r2SCAN predicts that LiCePO in P4/nmm has a density of states effective mass for electrons of 35 m_0, a N_c at room temperature of 5.3e+21 cm^-3, an energy separation to the next conduction band of 0.00 eV, an effective mass of a hole (m*_h) of 0.52 m_0, a m_h* (DOS) of 0.91 m_0 and a N_V (300 K) of 2.2e+19 cm^-3.